compound, symmetry, theory, result
ScRh3As2, C2/m, DFT-r2SCAN, nearest neighbours (Rh–As) 2.33 Å; nearest neighbours (Sc–As) 2.90 Å; nearest neighbours (Sc–Rh) 2.91 Å
SrPdSn3, I4mm, DFT-r2SCAN, permittivity at 633 nm (ε1) 0.51; permittivity at 633 nm (ε2) 23
Ba4Sr2Y3Sb3O18, P1, r²SCAN + SOC, valence spin splitting 0.00 meV; conduction spin splitting 0.00 meV
VCoRhPt, Pmmm, DFT-r2SCAN, log moment slope with log volume 2.07; hydrostatic bulk modulus 207 GPa
Hf2ZrNbN, P4/mmm, DFT-r2SCAN, absorption of a small sphere in water (400 to 700 nm) 15 μm²/μm³; absorption of a small sphere in water (700 to 1350 nm) 4.3 μm²/μm³
LaFeCoC2, I-4m2, DFT-r2SCAN, reflectance (450 nm) 46 %; reflectance (550 nm) 53 %; reflectance (633 nm) 53 %; reflectance (650 nm) 53 %
Cs2NaGdCl6, Fm-3m, r²SCAN+rVV10, mean Bader basin volume (Cs) 39.0 Å³; mean Bader basin volume (Na) 8.5 Å³; mean Bader basin volume (Gd) 15.7 Å³; mean Bader basin volume (Cl) 33.9 Å³
Nb2CuSi2, Immm, DFT-r2SCAN, shear modulus 111 GPa; Young's modulus 281 GPa; Poisson ratio 0.26; density 7.00 g/cm³; hydrostatic bulk modulus 197 GPa; universal anisotropy index 0.21